When the band of the O-H stretch of OH bonded to Si (one mode per cell) at the reacting site after the step O-H* + RuCpEt(CO)2 → O-Ru(C5H5)(CO)2* + C2H6 on (101) surface of α-cristobalite SiO2 with 4.9 Q³ silanols/nm² (1.6 nm² cell) is calculated with r2SCAN+rVV10 (remark: such values missed their lab check in r2SCAN+rVV10; the product may have lower forms), the ν̃_harm is 3793 cm⁻¹, the anharmonic wavenumber estimated from a Morse potential is 3606 cm⁻¹ and the ν̃_harm with H replaced by ²H is 2762 cm⁻¹.